DFT results

According to r²SCAN+rVV10, monoclinic ordered MnTe$_{1.5}$Se$_{0.5}$ (Pm) has a normalized volume derivative of the magnetic moment, (V/M)(dM/dV) of 0.49 and a B of 33.4 GPa.